Calculations on Sr₃Ga₄O₉ in #2 with r2SCAN yield a Sr a-axis RMS displacement at 298 K of 0.092 Å, an rms displacement u_rms of Sr along [010] at T = 298 K of 0.089 Å, a root mean square atomic displacement (Sr, ∥ c, 298 K) of 0.091 Å, a Ga a-axis RMS displacement at 298 K of 0.084 Å, an rms displacement u_rms of Ga along [010] at T = 298 K of 0.079 Å and a root mean square atomic displacement (Ga, ∥ c, 298 K) of 0.079 Å.

Calculations on CaNiPt₃O₈ in #166 with r²SCAN+U yield a root mean square atomic displacement (O, ∥ c, 298 K) of 0.108 Å and a u_rms,⊥c(O, 298 K) of 0.072 Å.

With r²SCAN+rVV10, we obtain for KAl₂Br₇ in #14 a K a-axis RMS displacement at 298 K of 0.215 Å, an rms displacement u_rms of K along [010] at T = 298 K of 0.293 Å, a root mean square atomic displacement (K, ∥ c, 298 K) of 0.194 Å, an Al a-axis RMS displacement at 298 K of 0.174 Å, an rms displacement u_rms of Al along [010] at T = 298 K of 0.177 Å and a root mean square atomic displacement (Al, ∥ c, 298 K) of 0.177 Å.

Calculations on MnHf₄(PO₄)₆ in #148 with r²SCAN+U yield a root mean square atomic displacement (Mn, ∥ c, 298 K) of 0.075 Å, a u_rms,⊥c(Mn, 298 K) of 0.128 Å, a root mean square atomic displacement (Hf, ∥ c, 298 K) of 0.066 Å, a u_rms,⊥c(Hf, 298 K) of 0.067 Å, a root mean square atomic displacement (P, ∥ c, 298 K) of 0.080 Å and a u_rms,⊥c(P, 298 K) of 0.068 Å.

With r2SCAN, we obtain for CaZrV₂O₈ in #119 a root mean square atomic displacement (O, ∥ c, 298 K) of 0.088 Å and a u_rms,⊥c(O, 298 K) of 0.100 Å.

Calculations on RuBe2 in P63/mmc with r2SCAN yield a root mean square atomic displacement (Ru, ∥ c, 298 K) of 0.056 Å, a u_rms,⊥c(Ru, 298 K) of 0.057 Å, a root mean square atomic displacement (Be, ∥ c, 298 K) of 0.074 Å and a u_rms,⊥c(Be, 298 K) of 0.074 Å.

Calculations on K₃Pt₂O₄ in #63 with r2SCAN yield an O a-axis RMS displacement at 298 K of 0.094 Å, an rms displacement u_rms of O along [010] at T = 298 K of 0.144 Å and a root mean square atomic displacement (O, ∥ c, 298 K) of 0.102 Å.

Calculations on LaNi₂In in #51 with r2SCAN yield a La a-axis RMS displacement at 298 K of 0.093 Å, an rms displacement u_rms of La along [010] at T = 298 K of 0.097 Å, a root mean square atomic displacement (La, ∥ c, 298 K) of 0.107 Å, a Ni a-axis RMS displacement at 298 K of 0.113 Å, an rms displacement u_rms of Ni along [010] at T = 298 K of 0.083 Å and a root mean square atomic displacement (Ni, ∥ c, 298 K) of 0.109 Å.